Calculated properties

1. a shorted capacitor of polar (Pca21) Hf0.5Zr0.5O2 (111) between Ir(111) electrodes, 6 cation planes thick, ordered alloy, fcc Ir strained to fit the film, abrupt single-domain model, polarization counted from cubic fluorite, with 1 O added for each outermost cation at its top interface, at the top electrode: r2SCAN+rVV10 (remark: this method missed its lab check; includes any change in the interface's bonding) n-type Schottky barrier for P away from the electrode relative to P toward it 0.13 eV, λ$_{eff}$ 0.019 angstrom